r²SCAN run on Y2NiAl2 [Immm] finished: interband ε2 (0.5 eV) = 45, interband ε2 (0.75 eV) = 33, interband ε2 (1 eV) = 35, interband ε2 (1.25 eV) = 27, interband ε2 (1.5 eV) = 20, interband ε2 (2 eV) = 16
r²SCAN run on Nb6VFe [I4/mmm] finished: resistivity times mean free path along worst axis = 21.4 ×10⁻¹⁶ Ω m²